DFT results

PET-OMat-S (machine-learned potential) run on Mg₂Hf₂CuAgZn₂ in P-4m2 finished: mixing energy relative to MgHfCuZn and MgHfAgZn in the F-43m structure = 0.999 meV atom⁻¹